When NiPd(100) (C2/m) (17.1 Å slab) is calculated with DFT-PBEsol, the average DOS within approximately ±0.2 eV of the Fermi level is 1.590 states/eV per atom, the spin polarization ratio near the Fermi energy is -76.77 % and the maximum site-projected spin moment is 0.856 μ_B.
We ran DFT-PBE on VSiC2 (P3m1) and found that its average DOS within approximately ±0.2 eV of the Fermi level is 0.406 states/eV per atom.
When a (0001) film of Fe (about 10 Å thick, with Co for the outermost Fe) is calculated with DFT-PBE (remark: doubtful), the average DOS within approximately ±0.2 eV of the Fermi level is 1.052 states/eV per atom, the spin polarization ratio near the Fermi energy is -0.51 % and the maximum site-projected spin moment is 1.535 μ_B.
When a (110) film of Ni2AuSn (about 9 Å thick, with Si for the outermost Sn) is calculated with DFT-PBEsol, the average DOS within approximately ±0.2 eV of the Fermi level is 0.692 states/eV per atom.